Computed values

PBEsol predicts that Pb<sub>3</sub>Si<sub>5</sub> (Pmm2, No. 25) (same cell size and shape as Sn<sub>3</sub>Si<sub>5</sub>) has an electronic density of states near the Fermi level (within about 0.2 eV) of 0.216 states/eV per atom.

LDA gives SnGePb3 (Cm) an electronic density of states near the Fermi level (within about 0.2 eV) of 0.214 states/eV per atom.

LDA gives GeAlAsSe (P4/mmm) an electronic density of states near the Fermi level (within about 0.2 eV) of 0.204 states/eV per atom and a Fermi velocity averaged over the Fermi surface of 9.225 10⁵ m/s.

vdW-DF-cx gives ordered Hf<sub>1.5</sub>Ti<sub>1.5</sub>N<sub>2</sub> (R32, No. 155) (at 4 GPa) an electronic density of states near the Fermi level (within about 0.2 eV) of 0.401 states/eV per atom.

PBE gives PdRu3Ge4 (Pm) an electronic density of states near the Fermi level (within about 0.2 eV) of 0.505 states/eV per atom.

LDA gives Y<sub>2</sub>GaIn<sub>2</sub>As (Amm2, No. 38) (at 1 GPa) an electronic density of states near the Fermi level (within about 0.2 eV) of 0.365 states/eV per atom.

r2SCAN gives AuGaO2 (P3m1) (remark: doubtful) an electronic density of states near the Fermi level (within about 0.2 eV) of 0.254 states/eV per atom.

LDA gives orthorhombic osmium diboride (Pmmn, No. 59) (at 4 GPa) an electronic density of states near the Fermi level (within about 0.2 eV) of 0.206 states/eV per atom.

PBEsol predicts that platinum monogermanide (Pnma, No. 62) (same cell size and shape as NiGe) has an electronic density of states near the Fermi level (within about 0.2 eV) of 0.196 states/eV per atom.

revPBE predicts that TaWMoP<sub>3</sub> (P3m1, No. 156) (uniaxial strain ∥ [0001]: +4.5%) (remark: doubtful: the k-mesh, or the interpolation on it, may be too coarse) has an electronic density of states near the Fermi level (within about 0.2 eV) of 0.421 states/eV per atom.

PBEsol gives MnFeNi<sub>6</sub> (P4/mmm, No. 123) (+3.6% biaxial (110) strain at constant perpendicular cell length) an electronic density of states near the Fermi level (within about 0.2 eV) of 0.756 states/eV per atom, a spin polarization near E<sub>F</sub> of -42.72 %, a largest single-site spin moment (m<sub>max</sub>) of 3.362 μ_B, an energy difference ΔE with respect to the unstrained lattice of 40.13 meV per atom and an avg. in-plane stress (+ = tension) of 15.19 GPa.

PBE gives PdInAl (F-43m, No. 216) an electronic density of states near the Fermi level (within about 0.2 eV) of 0.386 states/eV per atom, a Fermi velocity averaged over the Fermi surface of 11.21 10⁵ m/s, a Hill-averaged shear modulus G<sub>H</sub> of 23.42 GPa, a VRH-averaged elastic modulus E of 64.80 GPa, a c<sub>11</sub> of 122.9 GPa and a c<sub>12</sub> of 77.29 GPa.

revPBE predicts that Mn<sub>2</sub>PCl (P3m1, No. 156) (FM state) has an electronic density of states near the Fermi level (within about 0.2 eV) of 0.744 states/eV per atom, a Fermi velocity averaged over the Fermi surface of 1.623 10⁵ m/s, a spin polarization near E<sub>F</sub> of -56.81 % and a largest single-site spin moment (m<sub>max</sub>) of 3.646 μ_B.

LAK gives Pd4GeSi3 (Pm) (on the lattice of Ni4GeSi3) an electronic density of states near the Fermi level (within about 0.2 eV) of 0.172 states/eV per atom.

MS2 gives ZrTaSiGe (Pmm2, No. 25) (at 4 GPa) an electronic density of states near the Fermi level (within about 0.2 eV) of 0.413 states/eV per atom.

PBEsol gives SrInVO<sub>4</sub> (I4mm, No. 107) (at 5 GPa) an electronic density of states near the Fermi level (within about 0.2 eV) of 0.444 states/eV per atom.

PBE predicts that fcc silver (uniaxial strain ∥ [110]: +1.2%) (remark: doubtful: the differences between the cells may be largely numerical noise or rounding) has an electronic density of states near the Fermi level (within about 0.2 eV) of 0.277 states/eV per atom and a Fermi velocity averaged over the Fermi surface of 13.90 10⁵ m/s.

SCAN predicts that Ti<sub>4</sub>IrCu<sub>3</sub> (P4/mmm, No. 123) has an electronic density of states near the Fermi level (within about 0.2 eV) of 1.121 states/eV per atom.

PBEsol gives PtCuGa (F-43m, No. 216) an electronic density of states near the Fermi level (within about 0.2 eV) of 0.405 states/eV per atom and a Fermi velocity averaged over the Fermi surface of 9.279 10⁵ m/s.

r2SCAN+rVV10 gives Cr<sub>3</sub>B<sub>4</sub> (Immm, No. 71) (+1% (001) biaxial strain) an electronic density of states near the Fermi level (within about 0.2 eV) of 0.645 states/eV per atom.

PBEsol gives ordered NiGe<sub>0.25</sub>Si<sub>0.75</sub> (R3, No. 146) (-1% (0001) biaxial strain) an electronic density of states near the Fermi level (within about 0.2 eV) of 0.366 states/eV per atom.

PBE predicts that CuNi3Sn2Bi (Cm) has an electronic density of states near the Fermi level (within about 0.2 eV) of 0.575 states/eV per atom.

PBE predicts that Zr<sub>2</sub>TiPdSi<sub>4</sub> (Pm, No. 6) has an electronic density of states near the Fermi level (within about 0.2 eV) of 0.595 states/eV per atom.

PBE predicts that BiNb<sub>2</sub>SbS<sub>4</sub> (P-3m1, No. 164) (-1% (0001) biaxial strain) has an electronic density of states near the Fermi level (within about 0.2 eV) of 0.250 states/eV per atom, an energy difference ΔE with respect to the unstrained lattice of 2.935 meV per atom and an avg. in-plane stress (+ = tension) of -2.050 GPa.